Calculated properties

r2SCAN+rVV10 run on one adsorbed palladium atom at a step with a triangular microfacet (B type) on the (111) surface of iridium (remark: this method missed its lab check on barriers; the program warned about an electronic state) finished: hopping barrier on the upper terrace = 0.214 eV, barrier for descending the step by a hop, from its upper edge = 0.565 eV, Ehrlich-Schwoebel barrier by a hop (descent saddle less terrace saddle) = 0.317 eV
r2SCAN+rVV10 run on α-cristobalite SiO2(101) with 4.9 single silanols per nm², reaction O-H* + AlH3(NEtMe2) → O-AlH2(NEtMe2)* + H2 (first ligand exchange), 1.63 nm² cell (remark: this method missed its lab check on barriers) finished: activation barrier (from the adsorbed state) = 0.48 eV, transition-state energy (relative to the separated reactants) = -0.41 eV, reverse barrier (from the adsorbed products) = 1.88 eV
HSE06 run on carbon (space group Fd-3m, no. 227), Hg on a lattice site (Hg_C), charge 0, spin 1, about C2v symmetry, nucleus: C with 3 C at 1.47 to 1.51 Å and 1 Hg at 1.91 Å, 3.14 Å from the atom with the most spin, mean of 2 alike finished: principal ¹³C hyperfine value (smallest in size) = -1.43 MHz, principal ¹³C hyperfine value (middle in size) = -2.91 MHz, principal ¹³C hyperfine value (largest in size) = 21.8 MHz, core-polarization part of the isotropic ¹³C hyperfine coupling = -10.1 MHz
a mean-field microkinetic model on rev-vdW-DF2 (worse than guessing on published processes) run on thermal ALD of Mo on Mo(110) from MoCp2Cl2, then CH3CH2I, then H2, doses: 10 Pa for 2 s then 100 Pa for 10 s then 100 Pa for 10 s, with 5 s purges (remark: this model missed its lab check; the precursor already loosens a ligand as it lands; the model has no sink for the precursor's carbon, so any that stays limits growth; no growth of Mo, with solid MoC favoured; that may be false, as this functional puts deposition too far uphill) finished: net Mo growth per cycle (200 °C) = 0.00 atoms/nm², net Mo growth per cycle (300 °C) = 0.00 atoms/nm², net Mo growth per cycle (400 °C) = 0.0072 atoms/nm²